Relaxed structures from a DFT study of interstitial H near the interface of Al2O3 on In-terminated InP(001)

They can include metastable forms and reference structures, such as a clean host or a free molecule. Learned potentials proposed many of the starting structures, and made any amorphous part.

A periodic cell (Al58H3In56O98P48, net moment 1 μB), relaxed in r2SCAN:
263
Lattice="11.8136 0 0 0 11.8136 0 0.3338 0.4991 31.6408" pbc="T T T"
In 0.563 0.15 0.108
In 8.997 3.092 0.14
O 7.992 10.836 0.102
In 11.499 6.299 0.182
In 2.764 3.489 0.334
In 6.175 11.797 0.552
In 3.005 9.072 1.001
In 8.981 9.239 1.015
P 4.497 4.954 1.584
P 7.429 1.837 1.721
P 10.264 4.684 1.727
P 1.555 1.785 1.827
P 1.355 7.451 1.845
P 7.274 7.605 1.831
P 10.685 10.841 1.892
P 4.556 10.654 2.091
In 5.857 3.388 3.094
In 8.981 0.368 3.231
In 11.815 3.252 3.211
In 3.01 6.101 3.287
In 8.807 6.166 3.253
In 0.077 9.155 3.335
In 2.979 0.391 3.396
In 6.005 9.064 3.473
P 4.547 1.857 4.735
P 7.365 4.688 4.742
P 10.358 7.635 4.721
P 10.374 1.828 4.78
P 1.495 4.668 4.757
P 4.401 7.638 4.824
P 1.566 10.616 4.816
P 7.513 10.676 4.754
In 5.992 0.324 6.199
In 11.845 0.295 6.212
In 3 3.233 6.228
In 8.867 3.262 6.234
In 5.931 6.171 6.237
In 11.85 6.183 6.205
In 8.932 9.142 6.214
In 3.007 9.154 6.307
P 1.528 1.749 7.702
P 7.435 1.768 7.736
P 4.465 4.699 7.723
P 10.371 4.721 7.705
P 1.502 7.654 7.72
P 7.428 7.671 7.685
P 10.392 10.615 7.704
P 4.514 10.655 7.708
In 3.002 0.279 9.177
In 8.915 0.269 9.174
In 5.948 3.238 9.191
In 11.852 3.226 9.158
In 2.989 6.177 9.171
In 8.903 6.203 9.164
In 5.96 9.143 9.166
In 11.845 9.134 9.181
P 1.499 4.717 10.645
P 4.492 7.634 10.64
P 1.505 10.616 10.65
P 10.4 1.735 10.656
P 4.472 1.757 10.661
P 7.438 4.724 10.651
P 10.386 7.647 10.669
P 7.443 10.598 10.655
In 5.982 0.29 12.103
In 2.976 3.241 12.093
In 8.929 3.243 12.089
In 5.975 6.183 12.144
In 2.962 9.085 12.058
In 8.9 9.109 12.125
In 11.849 0.253 12.16
In 11.851 6.166 12.154
P 4.466 10.558 13.469
P 1.496 1.801 13.593
P 7.464 1.788 13.568
P 4.475 4.683 13.583
P 10.394 4.664 13.638
P 1.513 7.661 13.626
P 10.342 10.575 13.629
P 7.489 7.61 13.654
In 3.029 0.258 14.888
In 2.991 6.138 15.04
In 5.975 9.184 14.965
In 8.908 0.318 15.068
In 5.935 3.194 15.052
In 11.757 9.04 15.113
In 11.831 3.203 15.169
In 8.943 6.089 15.165
P 4.636 1.479 16.426
P 4.601 7.593 16.44
P 1.415 10.741 16.356
P 7.28 10.767 16.469
P 7.423 4.577 16.628
P 1.554 4.711 16.581
P 10.404 1.655 16.662
P 10.487 7.452 16.74
In 2.955 9.116 17.444
In 8.806 9.111 17.539
In 3.028 2.935 17.611
In 6.309 6.427 17.944
In 0.325 0.409 18.16
In 8.832 2.997 18.151
In 6.034 0.337 18.42
In 0.452 6.153 18.446
O 1.474 7.94 18.357
O 7.289 8.091 18.604
O 1.491 2.019 18.746
O 7.778 1.382 19.113
O 4.415 3.285 19.126
H 9.565 4.049 19.314
O 2.634 10.135 19.312
O 8.603 10.21 19.374
O 3.321 5.934 19.65
O 4.298 0.641 19.72
Al 1.28 8.979 19.744
O 5.595 10.201 19.814
O 0.643 4.573 19.894
O 6.033 5.791 19.945
Al 7.107 9.272 19.921
Al 4.561 4.787 19.976
O 11.378 9.303 20.002
O 11.553 11.743 20.098
Al 1.074 2.897 20.199
Al 10.088 10.629 20.316
Al 3.949 10.81 20.309
O 11.695 6.918 20.642
Al 4.313 2.201 20.685
Al 7.962 1.373 20.911
O 11.387 2.428 21.004
O 6.222 2.129 21.087
Al 3.026 6.754 21.122
O 2.231 8.287 21.087
O 2.546 2.898 21.182
O 9.524 0.422 21.311
Al 0.39 5.456 21.39
O 7.113 8.193 21.388
Al 6.154 6.663 21.517
Al 10.928 8.31 21.51
O 4.713 3.96 21.561
O 9.529 9.558 21.646
O 8.492 3.005 21.701
Al 11.37 0.755 21.787
O 3.173 10.596 21.993
Al 10.221 3.204 22.131
Al 6.655 3.616 22.121
O 2.063 5.592 22.134
O 4.485 6.825 22.109
O 7.277 11.88 22.052
O 4.209 1.154 22.277
O 10.873 4.839 22.398
O 6.869 5.384 22.535
O 1.231 0.858 22.565
Al 5.909 1.04 22.636
Al 3.016 4 22.562
O 9.805 7.351 22.615
Al 2.135 9.204 22.618
Al 8.415 8.525 22.677
O 0.31 9.007 22.689
Al 8.946 11.418 22.944
Al 2.848 12.08 23.006
O 10.831 11.412 23.196
O 10.919 2.233 23.445
O 6.431 2.56 23.555
Al 10.18 5.98 23.633
O 1.564 3.649 23.744
O 2.868 8.042 23.767
O 4.094 4.636 23.867
Al 3.76 6.464 23.935
O 8.465 9.937 23.861
Al 0.976 1.978 23.958
O 7.571 7.654 24.037
Al 11.752 10.181 23.991
O 8.756 0.983 24.128
Al 7.144 5.961 24.238
O 1.765 10.27 24.236
O 8.869 5.141 24.425
H 6.193 11.145 24.446
O 6.001 12.102 24.39
O 2.825 1.104 24.584
O 11.666 6.319 24.566
Al 7.241 1.569 24.763
Al 1.114 5.043 24.832
O 5.292 6.779 24.751
Al 10.224 1.547 25.086
Al 2.389 8.908 25.234
O 2.549 5.903 25.338
Al 8.155 8.895 25.292
O 12.027 1.34 25.404
Al 4.997 4.379 25.355
O 6.718 4.663 25.372
O 10.948 9.53 25.419
O 6.293 9.571 25.536
O 9.435 7.558 25.745
Al 8.444 4.028 25.846
Al 11.349 7.724 25.857
Al 5.391 8.088 25.914
O 10.144 3.229 25.963
Al 3.734 1.243 26.109
O 7.749 2.372 26.187
O 4.632 2.833 26.171
O 3.732 8.67 26.34
O 0.981 4.229 26.414
O 1.226 8.285 26.373
O 9.676 12.201 26.481
O 4.476 5.27 26.933
O 8.471 9.674 26.914
Al 10.225 10.474 26.906
Al 6.117 10.711 26.888
O 4.673 11.752 26.901
Al 0.756 0.924 26.994
Al 2.57 5.056 27.089
O 6.565 7.4 27.11
Al 11.364 3.541 27.235
O 11.108 6.491 27.178
Al 9.35 6.568 27.197
O 12.045 11.127 27.235
O 2.406 1.363 27.324
O 8.622 4.997 27.35
Al 8.441 1.247 27.603
Al 2.578 8.045 27.746
O 6.967 12.052 27.667
Al 4.785 3.662 27.897
O 11.526 1.944 28.023
O 1.908 6.389 28.081
Al 5.571 6.321 28.188
O 3.024 3.777 28.304
Al 7.63 8.651 28.296
O 6.003 9.636 28.342
O 10.766 9.429 28.434
O 4.143 7.477 28.54
O 6.16 4.652 28.612
Al 12.073 6.108 28.575
O 8.895 7.397 28.631
Al 5.37 0.512 28.732
O 8.538 2.646 28.684
O 4.869 2.172 28.763
Al 7.905 4.231 28.842
O 11.651 4.402 28.806
O 2.02 9.516 28.842
Al 0.404 10.336 28.776
Al 3.013 1.969 28.963
O 9.27 12.106 29.071
O 3.665 12.015 29.416
Al 10.722 1.192 29.451
Al 5.143 8.568 29.486
O 6.319 7.274 29.715
Al 9.997 8.375 29.687
O 8.36 9.495 29.716
O 11.49 7.137 29.801
O 11.86 11.684 29.906
Al 3.011 10.535 29.982
Al 8.073 11.196 30.003
O 1.694 2.176 30.142
O 6.416 11.926 30.137
Al 0.544 3.519 30.212
O 8.323 4.839 30.448
O 10.91 2.481 30.731
O 4.225 9.422 30.651
H 4.168 3.242 30.825
O 1.232 4.809 31.193
O 10.325 8.446 31.431
In 6.981 6.27 31.523
O 2.132 10.818 31.46

A periodic cell (Al58H3In56O98P48, charge -1), relaxed in r2SCAN:
263
Lattice="11.8136 0 0 0 11.8136 0 0.3338 0.4991 31.6408" pbc="T T T"
In 0.436 0.145 0.029
In 9.021 3.148 0.24
In 11.437 6.317 0.273
In 6.155 0.046 0.403
In 2.744 3.484 0.388
In 2.941 9.102 0.995
In 8.878 9.258 1.034
P 4.368 5.025 1.647
P 7.369 1.855 1.709
P 1.452 1.765 1.804
P 10.242 4.718 1.833
P 7.13 7.676 1.841
P 1.29 7.508 1.896
P 10.597 10.861 1.891
P 4.525 10.728 2
In 5.772 3.439 3.056
In 8.897 0.386 3.238
In 8.692 6.25 3.233
In 2.933 0.419 3.349
In 11.796 3.252 3.254
In 2.895 6.105 3.343
In 11.81 9.207 3.355
In 5.951 9.161 3.47
P 4.48 1.89 4.728
P 7.296 4.721 4.731
P 10.279 7.677 4.74
P 10.306 1.844 4.793
P 1.404 4.693 4.84
P 4.333 7.699 4.815
P 1.522 10.659 4.814
P 7.436 10.742 4.81
In 11.797 0.327 6.212
In 5.915 0.389 6.222
In 2.957 3.261 6.243
In 8.804 3.305 6.222
In 5.866 6.222 6.21
In 11.757 6.229 6.234
In 8.863 9.186 6.227
In 2.95 9.19 6.31
P 1.478 1.779 7.722
P 4.424 4.742 7.731
P 10.297 4.75 7.732
P 1.444 7.693 7.736
P 7.368 7.7 7.697
P 10.345 10.65 7.718
P 4.454 10.693 7.728
P 7.381 1.82 7.755
In 2.951 0.315 9.194
In 8.868 0.312 9.173
In 5.905 3.292 9.204
In 11.803 3.263 9.161
In 2.942 6.215 9.169
In 8.842 6.241 9.179
In 5.911 9.181 9.169
In 11.798 9.173 9.194
P 4.434 1.795 10.675
P 10.36 1.769 10.669
P 1.46 4.75 10.655
P 7.397 4.761 10.684
P 4.451 7.666 10.652
P 10.345 7.678 10.685
P 1.463 10.648 10.674
P 7.404 10.633 10.662
In 5.951 0.329 12.107
In 2.941 3.28 12.1
In 8.899 3.278 12.104
In 2.929 9.118 12.069
In 8.866 9.149 12.131
In 11.811 0.289 12.171
In 5.937 6.226 12.159
In 11.818 6.2 12.162
P 4.441 10.592 13.48
P 1.468 1.834 13.603
P 7.441 1.815 13.584
P 4.447 4.714 13.598
P 1.488 7.688 13.64
P 10.312 10.607 13.646
P 10.372 4.692 13.657
P 7.466 7.646 13.666
In 3.003 0.293 14.894
In 5.96 9.225 14.971
In 8.893 0.355 15.089
In 5.916 3.227 15.059
In 2.975 6.173 15.055
In 11.736 9.071 15.121
In 11.814 3.231 15.185
In 8.922 6.123 15.174
P 4.628 1.5 16.43
P 4.596 7.633 16.449
P 1.394 10.774 16.364
P 7.274 10.791 16.489
P 7.405 4.606 16.64
P 1.554 4.729 16.593
P 10.397 1.682 16.69
P 10.476 7.478 16.748
In 2.952 9.163 17.444
In 3.036 2.958 17.63
In 8.809 9.141 17.563
In 6.305 6.468 17.949
In 0.32 0.425 18.192
In 8.829 3.038 18.168
In 6.04 0.374 18.422
In 0.458 6.181 18.439
O 1.497 7.962 18.353
O 7.305 8.11 18.638
O 1.522 2.013 18.764
O 7.774 1.422 19.129
O 4.447 3.304 19.131
H 9.575 4.119 19.299
O 2.623 10.188 19.313
O 8.584 10.258 19.389
O 3.379 5.977 19.637
O 4.329 0.664 19.75
Al 1.282 9.002 19.74
O 5.588 10.201 19.827
O 0.703 4.583 19.879
Al 7.109 9.302 19.941
O 11.355 9.304 19.919
Al 4.598 4.812 19.966
O 6.076 5.811 19.955
O 11.546 11.746 20.128
Al 1.112 2.905 20.211
Al 10.084 10.648 20.323
Al 3.959 10.827 20.312
O 11.735 6.928 20.603
Al 4.364 2.229 20.707
Al 7.947 1.42 20.932
O 11.393 2.444 20.956
O 6.238 2.187 21.115
Al 3.069 6.783 21.115
O 2.286 8.318 21.059
O 2.592 2.917 21.192
O 9.509 0.448 21.329
Al 0.443 5.471 21.367
O 7.122 8.235 21.426
Al 10.94 8.311 21.448
Al 6.168 6.703 21.517
O 4.742 4.022 21.564
O 9.552 9.534 21.617
O 8.515 3.062 21.676
Al 11.357 0.791 21.807
O 3.198 10.626 22.003
Al 10.251 3.235 22.095
Al 6.688 3.705 22.109
O 2.103 5.614 22.11
O 4.513 6.887 22.119
O 7.268 11.948 22.108
O 4.248 1.194 22.317
O 10.918 4.857 22.355
O 1.235 0.863 22.52
O 0.353 9.077 22.534
Al 3.069 4.045 22.565
O 6.9 5.476 22.562
O 9.869 7.368 22.627
Al 2.162 9.225 22.602
Al 8.449 8.558 22.675
Al 5.927 1.098 22.758
Al 8.916 11.528 22.991
Al 2.854 12.127 22.959
O 10.803 11.435 23.228
O 10.981 2.238 23.384
O 6.45 2.704 23.552
Al 10.248 5.969 23.623
O 1.63 3.653 23.735
O 2.86 8.055 23.768
O 4.152 4.712 23.869
O 8.467 10.006 23.869
Al 11.722 10.126 23.906
Al 1.031 1.972 23.951
Al 3.827 6.53 23.963
O 8.771 1.159 24.089
O 7.769 7.747 24.151
O 1.707 10.247 24.245
O 8.902 5.13 24.348
Al 7.203 6.071 24.277
O 6.102 0.451 24.528
O 2.755 1.177 24.524
O 11.751 6.228 24.565
H 6.654 9.554 24.624
Al 7.273 1.756 24.759
O 5.357 6.887 24.777
Al 1.226 5.008 24.86
Al 10.271 1.588 25.038
O 10.841 9.185 25.096
Al 2.364 8.91 25.244
Al 8.974 8.859 25.241
O 12.038 1.321 25.381
Al 5.049 4.443 25.372
O 6.777 4.757 25.399
O 2.627 5.919 25.389
O 6.031 9.646 25.372
Al 8.529 4.098 25.802
O 9.586 7.28 25.817
O 10.221 3.272 25.883
Al 11.449 7.554 25.876
Al 5.955 11.312 25.999
Al 3.593 1.367 26.074
O 4.605 2.875 26.111
Al 5.369 8.11 26.071
O 7.766 2.498 26.227
O 9.627 0.438 26.386
O 1.089 4.184 26.426
O 1.216 8.267 26.387
O 3.693 8.691 26.356
O 4.462 11.778 26.718
O 8.609 9.607 26.847
Al 0.656 0.889 27.008
O 4.551 5.251 26.99
Al 11.42 3.564 27.209
Al 2.646 5.037 27.161
O 6.583 7.395 27.161
O 2.303 1.379 27.315
O 11.233 6.391 27.276
Al 9.477 6.457 27.346
O 11.866 11.102 27.273
O 6.864 12.052 27.324
Al 8.36 1.206 27.443
O 8.769 4.874 27.386
Al 9.989 10.715 27.399
Al 2.593 8.033 27.766
Al 4.858 3.568 27.895
O 11.44 1.95 27.978
O 1.958 6.365 28.145
Al 7.604 8.679 28.196
O 3.113 3.734 28.343
Al 5.643 6.245 28.256
O 4.178 7.473 28.49
O 6.023 9.613 28.452
Al 5.331 12.078 28.532
O 4.876 1.994 28.619
O 6.299 4.486 28.56
O 8.869 7.373 28.637
O 10.729 9.418 28.598
O 8.77 2.397 28.724
Al 0.342 6.05 28.718
Al 8.051 4.036 28.817
O 11.728 4.34 28.815
O 1.956 9.494 28.829
O 9.226 11.811 28.785
Al 3.035 1.89 28.949
Al 0.353 10.352 28.852
O 3.655 11.889 29.315
Al 10.445 1.329 29.358
Al 5.183 8.493 29.533
O 8.331 9.399 29.721
O 6.215 7.071 29.809
Al 9.933 8.311 29.766
O 11.451 7.079 29.883
Al 8.009 11.077 29.938
O 11.665 11.77 29.865
Al 2.995 10.45 29.96
O 6.449 11.94 29.96
O 1.711 2.114 30.123
Al 0.549 3.446 30.233
O 8.614 4.698 30.296
O 10.877 2.461 30.746
O 4.164 9.328 30.67
H 4.176 3.155 30.925
O 1.22 4.767 31.187
O 2.039 10.802 31.379
O 10.243 8.403 31.512
In 7.081 6.044 31.555
O 8.329 11.382 31.631

A periodic cell (Al58H3In56O98P48, charge +1), relaxed in HSE06:
263
Lattice="11.8136 0 0 0 11.8136 0 0.3338 0.4991 31.6408" pbc="T T T"
In 0.498 0.132 0.094
O 7.91 10.836 0.088
In 8.98 3.088 0.211
In 11.497 6.305 0.177
In 2.737 3.331 0.254
In 6.081 11.807 0.426
In 2.927 9.066 0.948
In 8.916 9.228 0.951
P 4.51 4.746 1.574
P 7.398 1.758 1.7
P 10.288 4.67 1.723
P 7.29 7.471 1.748
P 1.531 1.714 1.823
P 1.352 7.417 1.844
P 10.637 10.775 1.887
P 4.537 10.605 2.01
In 8.955 0.305 3.227
In 11.813 3.195 3.206
In 5.891 3.257 3.158
In 3.051 6.077 3.233
In 8.822 6.099 3.265
In 0.043 9.107 3.337
In 2.971 0.313 3.374
In 5.961 8.973 3.367
P 4.524 1.764 4.74
P 1.536 4.622 4.693
P 7.369 4.634 4.743
P 10.347 7.58 4.719
P 7.483 10.56 4.683
P 10.358 1.774 4.758
P 4.412 7.58 4.79
P 1.55 10.56 4.797
In 5.987 0.219 6.178
In 11.837 0.248 6.203
In 2.995 3.182 6.221
In 8.872 3.204 6.239
In 5.933 6.119 6.239
In 11.872 6.121 6.175
In 8.914 9.087 6.208
In 2.996 9.096 6.282
P 1.517 1.705 7.686
P 7.425 1.694 7.7
P 4.457 4.651 7.708
P 10.385 4.672 7.68
P 1.501 7.599 7.697
P 7.42 7.622 7.681
P 4.502 10.584 7.692
P 10.378 10.568 7.681
In 2.998 0.232 9.163
In 8.909 0.222 9.172
In 5.946 3.179 9.17
In 11.851 3.183 9.161
In 2.987 6.132 9.172
In 8.912 6.154 9.153
In 5.953 9.092 9.174
In 11.84 9.087 9.162
P 4.465 1.713 10.644
P 10.39 1.697 10.646
P 1.495 4.677 10.643
P 7.436 4.674 10.624
P 4.482 7.593 10.641
P 1.499 10.572 10.63
P 7.433 10.56 10.65
P 10.382 7.609 10.654
In 11.85 0.218 12.149
In 5.973 0.257 12.105
In 2.975 3.199 12.091
In 8.921 3.205 12.091
In 5.978 6.139 12.133
In 2.959 9.059 12.064
In 8.896 9.071 12.122
In 11.848 6.138 12.152
P 4.454 10.54 13.48
P 1.494 1.763 13.59
P 7.452 1.758 13.571
P 4.475 4.645 13.574
P 10.384 4.639 13.63
P 1.506 7.635 13.626
P 7.477 7.58 13.645
P 10.339 10.547 13.615
In 3.02 12.048 14.919
In 2.999 6.111 15.031
In 5.97 9.162 14.97
In 8.902 0.282 15.064
In 5.933 3.173 15.065
In 11.76 9.037 15.114
In 11.828 3.18 15.157
In 8.935 6.067 15.162
P 4.583 7.58 16.443
P 1.398 10.737 16.39
P 4.624 1.475 16.457
P 7.269 10.755 16.472
P 10.39 1.645 16.65
P 7.408 4.575 16.639
P 1.565 4.677 16.571
P 10.474 7.446 16.726
In 2.931 9.092 17.462
In 8.791 9.099 17.543
In 3.03 2.924 17.669
In 6.29 6.425 17.966
In 8.807 2.968 18.148
In 0.304 0.447 18.182
In 6.009 0.339 18.449
In 0.449 6.139 18.401
O 1.459 7.92 18.382
O 7.261 8.098 18.599
O 1.498 2.023 18.81
O 7.727 1.395 19.15
O 4.379 3.321 19.201
H 9.564 4.019 19.294
O 2.647 10.1 19.325
O 8.599 10.202 19.373
O 4.279 0.67 19.771
O 3.361 6.027 19.765
Al 1.27 8.951 19.774
O 5.596 10.246 19.813
O 0.697 4.607 19.892
Al 7.094 9.287 19.908
Al 4.545 4.823 20.039
O 6.021 5.821 19.98
O 11.383 9.337 20.032
O 11.491 11.779 20.096
Al 1.098 2.926 20.256
Al 10.061 10.641 20.338
Al 3.931 10.83 20.323
O 11.691 6.959 20.664
Al 4.316 2.219 20.76
Al 7.921 1.398 20.953
O 11.374 2.461 21.001
O 6.199 2.166 21.139
O 2.218 8.323 21.147
Al 3.088 6.837 21.241
O 9.475 0.432 21.333
O 2.561 2.968 21.269
Al 0.457 5.511 21.37
O 7.108 8.23 21.383
Al 6.156 6.709 21.545
Al 10.905 8.332 21.521
O 4.724 4.033 21.642
O 8.496 3.039 21.701
O 9.513 9.547 21.65
Al 11.328 0.789 21.779
O 3.121 10.651 21.991
Al 10.23 3.251 22.125
Al 6.669 3.651 22.093
O 2.086 5.664 22.187
O 7.251 11.958 22.155
O 4.539 6.96 22.254
O 4.219 1.171 22.358
O 10.939 4.873 22.361
O 1.186 0.921 22.546
O 6.962 5.41 22.481
Al 3.059 4.12 22.632
Al 2.074 9.281 22.638
O 9.761 7.358 22.659
Al 8.384 8.56 22.684
O 0.259 9.048 22.712
Al 5.896 1.08 22.808
Al 8.883 11.49 23.011
Al 2.789 12.127 22.998
O 10.77 11.48 23.219
O 10.939 2.331 23.466
O 6.432 2.713 23.586
Al 10.3 5.993 23.597
O 1.627 3.731 23.822
O 2.766 8.168 23.844
O 4.153 4.875 23.942
O 8.421 9.934 23.879
Al 0.992 2.048 23.96
O 7.402 7.637 24.014
Al 11.68 10.234 23.981
Al 7.475 5.888 24.11
Al 3.711 6.663 24.135
O 8.773 1.108 24.151
O 1.681 10.418 24.204
O 9.031 5.082 24.394
O 2.74 1.22 24.546
O 6.101 0.461 24.578
O 11.7 6.361 24.591
H 5.761 7.674 24.584
Al 7.285 1.754 24.779
Al 1.157 5.112 24.901
Al 10.251 1.625 25.09
O 5.02 7.35 25.134
Al 5.088 4.406 25.343
O 6.785 4.86 25.34
Al 8.027 8.921 25.329
Al 2.302 9.124 25.268
O 12.029 1.411 25.416
O 10.919 9.564 25.418
O 2.551 6.011 25.452
O 9.348 7.543 25.703
O 6.282 9.613 25.679
Al 11.292 7.768 25.84
Al 8.54 4.107 25.918
O 10.191 3.295 26.004
Al 3.633 1.373 26.062
O 4.638 2.881 26.117
Al 6.057 11.308 26.055
O 7.768 2.524 26.231
O 1.158 8.331 26.339
O 9.683 0.459 26.479
O 1.015 4.319 26.484
O 3.514 9.158 26.495
Al 5.228 8.53 26.674
O 4.553 11.853 26.766
O 4.544 5.258 26.918
O 8.56 9.688 26.898
Al 10.214 10.516 26.896
Al 0.708 0.972 27.012
Al 2.622 5.14 27.158
O 11.051 6.587 27.198
Al 9.278 6.66 27.232
O 6.695 7.426 27.231
O 2.349 1.457 27.312
Al 11.403 3.593 27.265
O 12.011 11.173 27.264
O 8.657 5.04 27.433
O 6.907 12.114 27.424
Al 8.413 1.278 27.58
Al 2.453 8.18 27.689
Al 4.806 3.617 27.867
O 11.512 2.002 28.059
Al 5.656 6.242 28.116
O 1.917 6.487 28.139
O 4.24 7.577 28.157
Al 7.652 8.8 28.223
O 3.081 3.829 28.338
O 5.925 9.512 28.358
O 10.73 9.473 28.471
Al 5.335 12.2 28.529
O 6.209 4.562 28.551
Al 12.059 6.165 28.555
O 4.853 2.089 28.672
O 8.644 2.663 28.733
O 8.847 7.447 28.693
O 11.659 4.459 28.826
Al 0.324 10.412 28.826
Al 3.026 1.949 28.949
Al 7.923 4.223 28.908
O 1.895 9.528 28.882
O 9.19 12.111 29.031
O 3.644 11.949 29.317
Al 10.593 1.288 29.434
Al 5.087 8.455 29.485
Al 9.984 8.39 29.698
O 8.314 9.512 29.737
O 11.46 7.129 29.823
O 5.952 6.977 29.874
Al 2.975 10.506 29.935
O 11.737 11.767 29.933
Al 8.031 11.201 29.987
O 6.387 11.915 30.003
O 1.708 2.191 30.138
Al 0.536 3.524 30.202
O 8.087 4.807 30.615
O 4.092 9.289 30.603
O 10.866 2.541 30.739
H 4.235 3.079 30.841
O 1.26 4.765 31.218
O 10.331 8.464 31.433
O 2.11 10.847 31.413
In 6.731 6.186 31.624
